With HSE06, we obtain for Al2 Ni1 Ti1 (P4/mmm) a calculated energy gap of 0.00 eV.

Calculations on a (110)-oriented Al2 Ti3 Zn1 surface (P4/mmm) (7.9 Å thin film) with LDA yield a calculated energy gap of 0.00 eV.

Calculations on Mn1 Ni1 S4 (C2/m) with HSE06 yield a calculated energy gap of 0.00 eV.

Calculations on a (101)-oriented L10 VPt surface (15.4 Å thin film) with HSE06 yield a calculated energy gap of 0.00 eV.

Calculations on a (100)-oriented Nb1 Sb1 Zr1 surface (Pnma) (11.0 Å thin film) with HSE06 yield a calculated energy gap of 0.00 eV.

With AM05, we obtain for the (10-10) surface of HfRuGa (P-62m) (12.1 Å film) a calculated energy gap of 0.00 eV.

With r2SCAN+rVV10, we obtain for a (0001)-oriented Ba3 Cr1 N3 surface (P63/m) (5.4 Å thin film) a calculated energy gap of 0.26 eV.

With HISS, we obtain for a (010) slab of LiO3 (lithium ozonide) (Imm2) (9.9 Å thin film) a calculated energy gap of 0.00 eV.

With LDA, we obtain for an atomically thin sheet of ordered BiSbS0.5Te2.5 (P2/m) (2-layer) a calculated energy gap of 0.48 eV.

Calculations on ordered Ba0.5Ca0.5Al2O4 (Pm) with r2SCAN yield a calculated energy gap of 4.75 eV.

Calculations on Ag3 Pt1 (Pm-3m) with r2SCAN+D3(BJ)-ATM+SOC yield a calculated energy gap of 0.00 eV.

Calculations on a (11-20)-oriented Au1 Co1 S2 surface (P63/mmc) (6.6 Å thin film) with HSE06 yield a calculated energy gap of 1.03 eV.

With HSE06, we obtain for Ag1 Ca1 La1 Te3 (P21/m) a calculated energy gap of 1.18 eV.

With r2SCAN+SOC, we obtain for the (001) surface of NbGe (P213) (12.7 Å film) a calculated energy gap of 0.00 eV.

With HSE06, we obtain for the (11-20) surface of Hf4GeC2Bi (P-6m2) (5.0 Å film) a calculated energy gap of 0.00 eV.

Calculations on SrPbSe2 (P4/mmm) with HISS+SOC yield a calculated energy gap of 0.57 eV.

With vdW-DF-cx, we obtain for Hf3Fe2In (P4/mmm) a calculated energy gap of 0.00 eV.

With GAM, we obtain for Bi3 Sc8 Sn1 (I4mm) a calculated energy gap of 0.00 eV.

Calculations on O2 S2 Sb4 Se1 Te1 (Cm) with HSE06+D3(BJ) yield a calculated energy gap of 1.21 eV.

With HSE06, we obtain for a (101)-oriented Ca2 Cu4 Mg1 surface (I4/mcm) (9.0 Å thin film) a calculated energy gap of 0.00 eV.

With BEEF-vdW, we obtain for Au1 Ge1 La2 (P4/mmm) a calculated energy gap of 0.00 eV.

Calculations on the (100) surface of CuIrS2 (P2/m) (17.7 Å film) with r2SCAN yield a calculated energy gap of 0.39 eV.

Calculations on Al2 Co1 Cu2 Pt1 Ta2 (P-4m2) with BLYP yield a calculated energy gap of 0.00 eV.

With HSEsol, we obtain for a (001)-oriented Cu1 Pd1 Sn1 surface (I4/mmm) (20.3 Å thin film) a calculated energy gap of 0.00 eV.

With HSE06, we obtain for a (11-20)-oriented As1 Ga5 N1 P3 surface (R3m) (5.6 Å thin film) a calculated energy gap of 1.20 eV.

Calculations on Hf2 N4 Nb1 V1 (Cm) with PBEsol yield a calculated energy gap of 0.00 eV.

Calculations on Fe1 Hf2 Pt1 Sb2 (I-42d) with HSE06 yield a calculated energy gap of 1.66 eV.

Calculations on reidite (zirconium(IV) silicate) (I41/a) with HSE06 yield a calculated energy gap of 5.94 eV. Experiment gives ZrSiO4 (body-centred tetragonal, I41/amd) a band gap of 6.5 eV (approximate).

Calculations on a (001)-oriented C5 Ta3 Zr2 surface (I4/mmm) (11.3 Å thin film) with r2SCAN yield a calculated energy gap of 0.00 eV.

With PBEsol, we obtain for ordered Al0.5Ga0.5Ge2Sb (I-4) a calculated energy gap of 0.00 eV.

With r2SCAN, we obtain for Ag9 Cu1 (Pmmm) a calculated energy gap of 0.00 eV.

Calculations on the (110) surface of Ru2CoNi2Al5 (P4/mmm) (8.3 Å film) with HSE06 yield a calculated energy gap of 0.00 eV.